DFT results

Task: estimate the PET-OMat-S (machine-learned potential) result for GeSi3 (space group P3m1) (-1.6% biaxial strain in the (0001) plane).
Answer: average lattice thermal conductivity at room temperature 67.50 W m-1 K-1, κ$_{lat}$ ⊥ c at room temperature 73.97 W m-1 K-1, lattice contribution to the c-axis thermal conductivity at room temperature 54.55 W m-1 K-1 and Tr(κ$_{L}$)/3 at room temperature with zero isotopic mass variance 76.48 W m-1 K-1
Experiment gives Si0.75Ge0.25 (alloy, amorphous) a thermal conductivity of 0.76 W/(m K) (298 K, sputtered film, out-of-plane).

Q: What does DFT-r2SCAN give for Pt (space group Fm-3m) (-2.4% uniaxial strain along [110], other dimensions held)?
A: The room-temperature resistivity is 8.8 μΩ-cm.
Experiment gives unstrained Pt (fcc, Fm-3m) a resistivity of 9.83 μΩ cm (293 K).